Crystal	System	Functional	Combined contribution of all carbon atoms to the net spin magnetisation [electrons]	Combined contribution of all silicon atoms to the net spin magnetisation [electrons]
4H-carborundum	V_Si-C_Si, 4H polytype, charge -1, spin 3/2, on the hexagonal site of Si and the quasi-cubic site of Si, about Cs symmetry	r2SCAN on HSE06 geometries	2.88	0.12